MS0 gives Mg5Si (P-62m) (remark: doubtful) a density of states within about 0.2 eV of the Fermi level of 0.337 states/eV per atom.